Simulation summary

In-Ga-Zn oxide (amorphous, 4:1:1 metal atomic ratio), O atom (of a hydroxyl; neighbours Ga at 1.93 Å (which has 5 O), In at 2.25 Å (6 O); H at 0.971 Å; 0.97 Å from the defect) at interstitial H (charge +1; as a hydroxyl; nearest metals Ga at 2.3 Å, Ga at 2.6 Å, In at 2.7 Å, Zn at 3.2 Å and In at 3.2 Å), convolved with a 1 eV broadening function, energies calibrated on the observed peak of ZnO by r2SCAN with half a core hole (remark: not checked against measurements; a learned potential made the glass) => peak cross-section of the O K-edge absorption (1st of 2 peaks) 1.36 Mb, peak cross-section of the O K-edge absorption (2nd of 2 peaks) 0.95 Mb
Bi interstitial in a-Ru50Ti50, largest-void insertion with ionic relaxation, mean of the per-site values by PBEsol on r2SCAN geometries (remark: the same calculation in r2SCAN missed its lab check; a learned potential made the glass; other atoms move most in some hops; single hops understate the barrier to diffusion) => barrier of the easiest single hop 0.80 eV
HfO2 (hafnia) [Pca21], F-C pair (F_O–C_O), charge +2, spin 1/2, on the O site with 3 Hf at a mean 2.10 Å and the O site with 3 Hf at a mean 2.10 Å, about C1 symmetry, nucleus: F with 3 Hf at 2.15 to 2.43 Å, part of the defect, 2.76 Å from the atom with the most spin by r2SCAN on HSE06 geometries (remark: the electron may be partly the host's own; in a test radical the isotropic part was over 25% off the all-electron value) => isotropic ¹⁹F hyperfine coupling a 64.8 MHz, axial ¹⁹F hyperfine coupling b (A∥ = a + 2b) 20.0 MHz
MgZn7Se8 [F-43m], P on Se's site, an ordered alloy, on the 16e site with 3 Zn + 1 Mg neighbours at a mean 2.47 Å by DD-RSH-CAM => distance from the P atom to its nearest neighbour, Zn (charge +1) 2.36 Å, displacement of the P atom from the lattice site (charge +1) 0.81 Å, distance from the P atom to its nearest neighbour, Zn (charge 0) 2.35 Å, displacement of the P atom from the lattice site (charge 0) 0.17 Å, distance from the P atom to its nearest neighbour, Zn (charge -1) 2.30 Å, displacement of the P atom from the lattice site (charge -1) 0.04 Å
reaction Zr(N(CH3)2)4(g) + Si2H6(g) → ZrSi2(s) + 4 CH3NCH2(g) + 5 H2(g) by RPBE//rev-vdW-DF2 (remark: this method missed its lab check, putting depositions too far uphill) => electronic reaction energy 3.63 eV, reaction free energy with each gas at 1 bar (200 °C) -1.32 eV, reaction free energy with each gas at 1 bar (300 °C) -2.19 eV, reaction free energy with each gas at 1 bar (400 °C) -3.06 eV
3C-SiC [F-43m], Be on Si's site, 3C polytype, charge 0, spin 1, about C2v symmetry by HSE06 => net spin on all the Be atoms 0.14 electrons, net spin on all the C atoms 1.78 electrons, net spin on all the Si atoms 0.08 electrons
wurtzite AlN [P63mc], Hf on Al's site next to Li on Al's site, charge +1, spin 1, about Cs symmetry, nucleus: Al with 4 N at 1.87 to 1.89 Å, 1.89 Å from the atom with the most spin, mean of 2 alike, the lower in isotropic coupling's size of 2 such by HSE06 (remark: the isotropic part lacks core polarization) => isotropic ²⁷Al hyperfine coupling a -13.8 MHz, axial ²⁷Al hyperfine coupling b (A∥ = a + 2b) 0.59 MHz
P-3m1 HfS2 doped with 6.2×10^20 cm^-3 V on Hf sites (4.17% substitution), layered bulk, neutral dopants in a periodic supercell, undoped r2SCAN+rVV10 lattice parameters, without SOC by TASK on r2SCAN+rVV10 geometries (remark: not checked against measurements) => calculated mean energy of the minority-spin impurity band in the gap (above the valence band edge) 1.81 eV, calculated bottom of the minority-spin impurity band in the gap (above the valence band edge) 1.71 eV, calculated top of the minority-spin impurity band in the gap (above the valence band edge) 1.84 eV, filling of the minority-spin impurity band in the gap 0.0 %, share on V of the minority-spin impurity band in the gap 69 %, share on V's neighbors of the minority-spin impurity band in the gap 7 %
reaction Rh(cod)(Cp)* → Rh(cod)* + (Cp)* on Rh(211) precovered with 7.3 CO per nm², 1.78 nm² cell, cod: 1,5-cyclooctadiene by harmonic transition-state theory on RPBE//rev-vdW-DF2 (remark: an adsorbate's ring lies on the surface, and has nearly left its metal; may be too fast, as any rise to the separated fragments isn't counted; the reactant is unbound in this method, so this means little) => log10 of the forward rate constant in s⁻¹ (200 °C) 6.6, log10 of the forward rate constant in s⁻¹ (300 °C) 7.6, log10 of the forward rate constant in s⁻¹ (400 °C) 8.3
aqueous cleavage of the Sn-O bond of Sn(OH)3-OGa(OH)2(H2O) (a cluster model of an oxide of In, Ga, Zn or Sn, such as IGZO or ITO) by acid hydrolysis with H3O⁺, 3 extra explicit H2O, [etchant] = 1 M, hydrolysis pathway by r2SCAN-D4/SMD//B3LYP-D4 (remark: this method missed its lab check; includes the metal's uptake of water; the metal may hold too few waters; forms with a further bridge, which can be much lower, were left out) => Gibbs energy of the reactant complex relative to the separated reactants (25 °C) -85.5 kJ/mol, Gibbs energy of the transition state relative to the separated reactants (Sn-O breaks, 25 °C) -37.8 kJ/mol
AlSc [Pm-3m], vacancy-assisted Mo migration, initial configuration Mo on Sc site plus V(Sc), ground-state pair has Mo shifted to the Al site by r2SCAN => Bader charge of Mo (in the lowest state) -1.45 e, magnetic moment of Mo (in the lowest state) 0 μB, relaxation volume (in the lowest state) -17.1 Å³, shortest Mo-Al distance (in the lowest state) 2.74 Å, shortest Mo-Sc distance (in the lowest state) 2.85 Å
Pd (palladium) [Fm-3m], P hopping between interstitial positions, p(PH3) = p(H2) = 1 bar, assuming a dilute solution and no compound formation by r2SCAN+rVV10 + harmonic transition-state theory on rescaled r2SCAN geometries and vibrations (remark: not checked against measurements; run without spin, though r2SCAN would give the crystal moments; beyond the dilute limit, so only a formal value) => log10 of the permeability in atoms/(m s) (100 °C) 23.7, log10 of the permeability in atoms/(m s) (400 °C) 23.7, log10 of the permeability in atoms/(m s) (800 °C) 23.8
surface reaction ZrI2* + H* → ZrI* + HI* on D0₂₃-structured ZrAl3(110) terminated by Al by r2SCAN+rVV10//rev-vdW-DF2 (remark: the same calculation in rev-vdW-DF2 missed its lab check; the path's real top is probably higher; only an estimate, as no saddle converged; the top lies below the separated reactants or products) => activation barrier from the separately adsorbed reactants 2.09 eV
hafnon (hafnium orthosilicate), Sc-for-Hf substitution (Sc_Hf), charge 0, spin 1/2, about C1 symmetry, nucleus: Sc with 8 O at 2.08 to 2.71 Å, part of the defect, 2.71 Å from the atom with the most spin by PBEsol on HSE06 geometries (remark: not checked against measurements; a lower, rearranged state exists) => quadrupole coupling eQVzz/h of ⁴⁵Sc -18.5 MHz
SiCl3–H bond-breaking step SiHCl3* → SiCl3* + H* on Si-terminated NbSi2(10-12) with 3.9 CH3O nm⁻² preadsorbed, in-plane cell area 1.53 nm² by harmonic transition-state theory on r2SCAN+rVV10//rev-vdW-DF2 (remark: the same calculation in rev-vdW-DF2 missed its lab check on clean surfaces' barriers; it may split as it lands; the saddle is mainly another motion than the bond's breaking; may be too fast, as any rise to the separated fragments isn't counted) => log10 of the forward rate constant in s⁻¹ (200 °C) 8.8, log10 of the forward rate constant in s⁻¹ (300 °C) 9.3, log10 of the forward rate constant in s⁻¹ (400 °C) 9.6
polar orthorhombic (Pca21) Hf0.5Zr0.5O2 with Ho on 6.25% of the cation sites and compensating vacancies on 1.56% of the O sites, stress-free, one quasi-random Hf15Zr15Ho2O63 cell, uniform polarization reversal with the polar and spacer layers swapping roles by LDA (remark: the same calculation in r2SCAN+rVV10 missed its lab check; real films switch at far lower fields) => intrinsic coercive field from the path's steepest slope (forward) 9.5 MV/cm, intrinsic coercive field from the path's steepest slope (backward) 8.1 MV/cm
hydroxylated MgO(111), with 13.1 bridging OH per nm², Cl atom (bonded to Mo; one of 2 alike) of intact adsorbed MoO2Cl2, coverage 1.09 per nm² by r2SCAN+rVV10 (remark: a bond of the surface opens) => bond length Cl-Mo 2.31 Å, height above the adsorbate-free surface's top heavy atom 4.9 Å
gaseous MnCp(CO)(PH3), name: carbonyl(cyclopentadienyl)(phosphine)manganese by binary-encounter-Bethe (BEB) theory on G0W0 levels//ωB97X-D3(BJ) (remark: not checked against measurements; a ground state's spin is unsure) => total electron-impact ionization cross section at 8 eV 0.356 Å², total electron-impact ionization cross section at 10 eV 1.29 Å², total electron-impact ionization cross section at 12 eV 2.45 Å², total electron-impact ionization cross section at 15 eV 4.90 Å², total electron-impact ionization cross section at 20 eV 10.0 Å², total electron-impact ionization cross section at 30 eV 17.5 Å²
reaction Cu(P(CH3)3)(acac)* → Cu(CH3C(O)CHC(CH2)O)(P(CH3)3)* + H* on Al-terminated θ-CuAl2(001) precovered with 5.5 C2H5 per nm², 1.83 nm² cell, acac: acetylacetonate by RPBE//rev-vdW-DF2 (remark: the surface itself rearranges; the layer rearranges into a higher form than its reference, and a lower one may exist) => energy of the transition state relative to the gas-phase reactant 4.69 eV
(0001) face of beta-Si3N4 carrying 6.0 NH2 sites and 6.0 NH sites per nm², band of the C-C stretch of CH3 bonded to C (mixed with the N-C stretch of CH3 bonded to N; one mode per cell) at the reacting site after the step N-Hf(NH2)(NEtMe)2* + NH3 → N-Hf(NH2)2(NEtMe)* + HNEtMe (earlier: Hf(NEtMe)4 binds at N-H and loses NEtMe as HNEtMe, then NH3 replaces the grafted group's NEtMe with NH2, releasing HNEtMe), in-plane cell area of 1.5 nm² by rev-vdW-DF2 (remark: such values missed their lab check in r2SCAN+rVV10; the product may have lower forms) => harmonic wavenumber 1024 cm-1
amorphous ternary oxide containing gallium and zinc in a mole ratio of 1 to 1, O atom (bonded to 2 Ga and 1 Zn; 3.68 Å from the defect) at an O vacancy (charge +2; the missing O was bonded to 2 Ga and 1 Zn; nearest metals Ga at 1.9 Å, Zn at 2.0 Å, Ga at 2.7 Å, Ga at 3.3 Å and Zn at 3.4 Å) by r2SCAN (remark: not checked against measurements; a learned potential made the glass; without the cell's charged background, about 0.2 eV higher per unit of positive charge; with the core hole its sign may differ) => initial-state O 1s binding-energy shift (relative to its element's mean in the defect-free film) -0.22 eV, initial-state O 1s binding-energy shift (relative to the same atom without the defect) -0.29 eV
gaseous SiF3O, name: trifluorosiloxy radical by G0W0@ωB97X-D3(BJ)//ωB97X-D3(BJ) (remark: not checked against measurements) => binding energy of occupied level 1 (counted from the highest, with levels of like energy grouped) 13.9 eV, binding energy of occupied level 2 (counted from the highest, with levels of like energy grouped) 14.7 eV, binding energy of occupied level 3 (counted from the highest, with levels of like energy grouped) 15.6 eV, binding energy of occupied level 4 (counted from the highest, with levels of like energy grouped) 16.2 eV, binding energy of occupied level 5 (counted from the highest, with levels of like energy grouped) 16.4 eV, binding energy of occupied level 6 (counted from the highest, with levels of like energy grouped) 17.0 eV
rock-salt lead(II) selenide, interstitial Mg atom (Mg_i) by HSE06 => distance from the Mg atom to its nearest neighbour, Se (charge +2) 2.57 Å
gaseous Co(CO)3(NO), name: tricarbonyl(nitrosyl)cobalt by G0W0@ωB97X-D3(BJ)//ωB97X-D3(BJ) (remark: not checked against measurements; spin-contaminated) => binding energy of occupied level 13 (counted from the highest, with levels of like energy grouped) 17.6 eV, binding energy of occupied level 14 (counted from the highest, with levels of like energy grouped) 19.4 eV, binding energy of occupied level 15 (counted from the highest, with levels of like energy grouped) 19.7 eV, binding energy of occupied level 16 (counted from the highest, with levels of like energy grouped) 21.1 eV, binding energy of occupied level 17 (counted from the highest, with levels of like energy grouped) 22.5 eV, binding energy of occupied level 18 (counted from the highest, with levels of like energy grouped) 35.5 eV